Q: What does r²SCAN give for substitutional O on the N site next to a N-site vacancy (O_N–V_N) in β-Si3N4 (energetically preferred configuration in each charge state) (remark: the supercell may bias an open shell's anisotropy; not checked against measurements)?
A: The lowest principal value of the force dipole tensor at defect charge q = -1, Fermi level at the top of the valence band (positive when it dilates the crystal) is -10.5 eV, the middle eigenvalue of the elastic dipole tensor, charge state -1, EF at the valence band maximum (positive for lattice expansion) is 1.7 eV and the largest principal value of the elastic dipole tensor in charge state -1 with the Fermi level at the VBM (positive for lattice expansion) is 12.0 eV.